Computed values

tetragonal Ba3Mn2As2Te2 (I4/mmm)
functional: r²SCAN+rVV10
bulk modulus K: 43 GPa

tetragonal Ti5Sn2Si (I4/mcm)
functional: r2SCAN
bulk modulus K: 121 GPa